Simulation summary

Q: What does DD-PBE0 on HSE06 geometries give for Rh incorporated on the Ti sublattice in rutile (titania) (charge +1, spin 1, about Cs symmetry, nucleus: Rh with 6 O at 1.82 to 1.99 Å, part of the defect and with the most spin) (remark: transition-metal guests' couplings missed their lab check; the orbital term is left out, and may be large)?
A: The isotropic ¹⁰³Rh hyperfine coupling a is 33.0 MHz and the axial ¹⁰³Rh hyperfine coupling b (A∥ = a + 2b) is -9.77 MHz.